[HISS] tetragonal N3Ti2Zr (P4/nmm): computed bandgap energy = 0.00 eV